When a (100)-oriented trititanium tetranitride surface (space group Pm3̄m) is calculated with DFT-r2SCAN, the surface energy is 1.0 J/m2. We ran DFT-r2SCAN on the (001) surface of Ti2MnCu2Zn2 (space group I4/mmm) and found that its surface energy is 1.2 J/m2.